Computed values

[DFT (PBEsol)] AlGa₃Ge₂O₈ in No. 1 (remark: doubtful): conduction-band effective mass = 1.60 mₑ
[DFT (PBEsol)] LuGaNb2O8 in Cm: volume per atom = 14 Å^3/atom